Calculations on MgZnO2 (R-3m) with DFT-PBEsol yield a unit cell dimension a of 3.006 Å and a length of lattice vector c of 14.62 Å.